First-principles data

compound & space group & system & theory & work function φ [eV] & experiment \\
\hline
Cr2N (dichromium nitride) & P-31m & (11-21) facet, top layer half a layer of N, then 3 Cr & r2SCAN & 4.53 & Cr2N (P-31m): work function 3.45 eV (film, 298 K, ion-plasma coating on steel, glow-discharge cleaned, contact potential difference) \\
Zr3Ru4In(01-12) & R-3m & top layer half a layer of Zr, then 2 Ru & r2SCAN & 3.28 & - \\
Zr3Fe(0 0 1) & C2/m & top layer Zr, then Fe & r2SCAN & 3.01 & - \\
Mg4Rh7P6 & Im-3m & (110) surface, ending in 2 Rh over 2 P & r2SCAN & 4.57 & - \\
high-temperature V3O5 & C2/c & (10-1) surface, ending in O over O and V & r2SCAN & 5.27 & - \\
YNi4B & P6/mmm & (10-11) surface, ending in Ni over Ni and 2 Ni & r2SCAN & 4.57 & - \\
L21 ScPt2In(1 0 0) & - & top layer 2 Pt, then ScIn & r2SCAN & 5.13 & - \\
CaZn2In(1 0 1) & Pmma & top layer Zn, then In & r2SCAN & 4.08 & - \\